Calculations on K2CuSb (Cmcm) with PBEsol yield a formation energy of -0.28 eV/atom.

With GAM, we obtain for TiNiSi-type MnCoSi (remark: doubtful: it includes the strain energy of another functional's geometry) a formation energy of -0.66 eV/atom.

With PBEsol, we obtain for Ba4Ru3O10 (Cmce, No. 64) (remark: doubtful) a formation energy of -2.02 eV/atom.

With rVV10, we obtain for a nanosheet of ordered In0.75Ga0.25Se0.75S0.25 (Pm, No. 6) (1L nanosheet) a formation energy of -0.45 eV/atom.